{"formula": "bare Si(100) in the p(2×2) buckled-dimer reconstruction", "case": "C atom (bonded to 3 H and F) of intact adsorbed CH3F, areal coverage of 0.85 per square nanometer", "xc": "r²SCAN ΔSCF on r²SCAN+rVV10 geometries", "remark": "not checked against measurements; less sure, as electrons probably drifted into a level that the hole pulls down", "C 1s binding energy shift relative to C bonded to 3 H and F in gas-phase CH3F [eV]": -1.22, "final-state (screening) part of the C 1s shift (relative to C bonded to 3 H and F in gaseous CH3F) [eV]": -2.87}
{"formula": "OH-terminated α-cristobalite SiO2(101) bearing 4.9 single Si–OH groups per square nanometer", "case": "C atom (in C5H13O2Si; bonded to 2 H, C and Si) of the adsorbed product of the step O-H* + Si(nPr)(OMe)3 → O-Si(nPr)(OMe)2* + MeOH, areal coverage of 0.61 per square nanometer", "xc": "PBEsol ΔSCF on r²SCAN+rVV10 geometries", "remark": "not checked against measurements; the product may have lower forms", "core-level C 1s binding-energy shift (relative to C bonded to 2 H, C and Si in gaseous Si(nPr)(OMe)3) [eV]": 0.39}
{"formula": "Ru(0001), with a quarter layer of O in hcp hollows (2×2)", "case": "C atom (bonded to 3 H and C; one of 3 alike) of intact adsorbed tBuNH2, coverage 0.99 per nm²", "xc": "RPBE ΔSCF on r²SCAN+rVV10 geometries", "remark": "not checked against measurements; the hole is probably overscreened in this small cell", "core-level C 1s binding-energy shift (relative to C bonded to 3 H and C in gaseous tBuNH2, after adding the adsorbate-free surface's work function) [eV]": -0.63}
{"formula": "SiO2 on the polar faces of 4H-SiC (model 4)", "case": "C atom (bonded to 3 Si at 1.79 to 1.80 Å; 2.0 Å from the defect's centre; 5.9 Å into the 4H-SiC from the interface at the C face (000-1) of 4H-SiC) at a Si vacancy (charge -2; spin moment 2 μB; 3.9 Å into the 4H-SiC from the interface at the C face (000-1) of 4H-SiC) in a stack", "xc": "r²SCAN ΔSCF on HSE06 geometries", "remark": "atoms' shifts narrowly missed their lab check; one small model of the interface; the mean of any spin-split line", "XPS binding-energy shift of C 1s from the same atom's defect-free value [eV]": -2.55}
{"formula": "hydroxylated α-Al2O3(0001), with 15.3 bridging OH per nm²", "case": "C atom (in C6H17HfN2O; bonded to 3 H and C; one of 2 alike) of the adsorbed product of the step O-Hf(NEtMe)3* + H2O → O-Hf(NEtMe)2(OH)* + HNEtMe (earlier: Hf(NEtMe)4 binds at O-H and loses NEtMe as HNEtMe), coverage 0.73 per nm²", "xc": "PBEsol ΔSCF on r²SCAN+rVV10 geometries", "remark": "not checked against measurements; the product may have lower forms", "C 1s BE shift referenced to C attached to 3 H and one C in TEMAHf vapor [eV]": -1.33}
{"formula": "bare RuAl(110)", "case": "C atom (bonded to 3 H and Si) of intact adsorbed SiMeCl3, coverage 1.00 per nm²", "xc": "RPBE ΔSCF on r²SCAN+rVV10 geometries", "remark": "not checked against measurements; at best metastable, as a reacted form is lower", "core-level C 1s binding-energy shift (relative to C bonded to 3 H and Si in gaseous SiMeCl3, after adding the adsorbate-free surface's work function) [eV]": -1.25}
{"formula": "clean (110) surface of molybdenum", "case": "C atom (bonded to 3 C and Ru; one of 2 alike) of intact adsorbed Ru(EtCp)2, areal coverage of 0.89 per square nanometer", "xc": "RPBE ΔSCF on r²SCAN+rVV10 geometries", "remark": "not checked against measurements; partly dissociated, with a bond stretched by over 18%", "core-level C 1s binding-energy shift (relative to C bonded to 3 C and Ru in gaseous Ru(EtCp)2, after adding the adsorbate-free surface's work function) [eV]": -1.02}
{"formula": "bare Ge(100) in the p(2×2) buckled-dimer reconstruction", "case": "C atom (bonded to 3 H and N; one of 2 alike) of intact adsorbed SiMe3(NMe2), areal coverage of 0.78 per square nanometer", "xc": "PBEsol ΔSCF on r²SCAN+rVV10 geometries", "remark": "not checked against measurements", "C 1s core-level shift (CLS) from the C site with 3 H and one N as nearest neighbors in an isolated DMATMS molecule [eV]": -0.58}
{"formula": "hydroxylated (-111) surface of monoclinic HfO2 with 2.3 terminal and 2.3 bridging OH groups per nm²", "case": "C atom (in C3H8HfN; bonded to 2 H, N and C) of the adsorbed product of the step O-H* + (O)2Hf(NEtMe)2* → (O)3Hf(NEtMe)* + HNEtMe (earlier: Hf(NEtMe)4 binds at O-H and loses NEtMe as HNEtMe, then the grafted group loses NEtMe as HNEtMe to another O-H), areal coverage of 0.76 per square nanometer", "xc": "r²SCAN ΔSCF on r²SCAN+rVV10 geometries", "remark": "not checked against measurements; the product may have lower forms", "C 1s binding energy shift relative to C bonded to 2 H, N and C in gas-phase Hf(NEtMe)4 [eV]": 0.02, "initial-state part of the C 1s shift (relative to C bonded to 2 H, N and C in gaseous Hf(NEtMe)4) [eV]": 0.71, "final-state (screening) part of the C 1s shift (relative to C bonded to 2 H, N and C in gaseous Hf(NEtMe)4) [eV]": -0.69}
{"formula": "Ir(111)-(2×2)-O (θ = 1/4, fcc sites)", "case": "C atom (bonded to 2 H, C and S) of intact adsorbed EtSH, areal coverage of 0.98 per square nanometer", "xc": "RPBE ΔSCF on r²SCAN+rVV10 geometries", "remark": "not checked against measurements", "core-level C 1s binding-energy shift (relative to C bonded to 2 H, C and S in gaseous EtSH, after adding the adsorbate-free surface's work function) [eV]": -1.16}
{"formula": "clean (110) surface of tungsten", "case": "C atom (in C2H6Al; bonded to 3 H and Al, and to W of the surface) of the adsorbed product of the step AlMe3 → AlMe2* + Me*, areal coverage of 0.88 per square nanometer", "xc": "PBEsol ΔSCF on r²SCAN+rVV10 geometries", "remark": "not checked against measurements; the product may have lower forms", "C 1s core-level shift with respect to C bound to 3 H and Al in gaseous TMA, after addition of the adsorbate-free surface work function [eV]": -1.07}